DFT results

At the DFT (r2SCAN) level, the (11-20) surface of HgGeS (P3m1) (10.7 Å film) shows an electron affinity χ of 4.16 eV.
At the vdW-DF3-opt2 level, the (100) surface of orthorhombic RbBaBr3 (rubidium barium bromide) (Pmmn) (4.9 Å thick film) shows an electron affinity χ of 2.79 eV.
At the r2SCAN+rVV10 level, the (100) surface of monoclinic TlCuBiCl6 (thallium copper bismuth chloride) (C2) (10.4 Å thick film) shows an electron affinity χ of 6.34 eV.
At the hybrid DFT (HSE06) level, the (001) surface of monoclinic YMoN3 (yttrium molybdenum nitride) (C2/c) (8.6 Å thick film) shows an electron affinity χ of 3.94 eV.
At the HISS level, the (100) surface of monoclinic In2GaAlTe4 (indium gallium aluminum telluride) (C2) (10.5 Å thick film) (remark: doubtful: the cells may differ in a second way, such as a distortion that only some of them made, so their differences needn't come from the stated change) shows an electron affinity χ of 4.84 eV.
At the r2SCAN+rVV10 level, the (010) surface of monoclinic Fe2Nb2O7 (iron niobium oxide) (C2/m) (8.1 Å thick film) shows an electron affinity χ of 4.06 eV.
According to HSE12s, a sheet of monoclinic Mo2VSe5Te (Cm) (1L) (remark: doubtful: this k-mesh is coarse for a metal) has an electron affinity χ of 5.38 eV.
According to r2SCAN+SOC, the (101) surface of Sr2Sb2Te (I4/mmm) (8.3 Å film) has an electron affinity χ of 2.44 eV.